Calculations on Ba8Pd8O23 (P-1) with r2SCAN meta-GGA yield a computed band gap of 0.83 eV.

Calculations on gallium vanadate (GaVO$_{4}$) (I$\bar{4}$3d, cubic) with HSE06 hybrid DFT yield a computed band gap of 5.32 eV.

Calculations on xenotime-type holmium arsenate with HSE06 hybrid DFT (remark: 4f levels left out) yield a computed band gap of 6.12 eV.

Calculations on RbZn7Pd7TaF48 (R3) with r2SCAN0 yield a computed band gap of 4.78 eV.